Calculated properties

Formula	Symmetry	System	Method	Remark	ω_max(Γ) [cm^-1]
Au2AgZn	P4/mmm	at 12 GPa	PET-MAD-S 1.6 (machine-learned potential)	without LO-TO splitting	208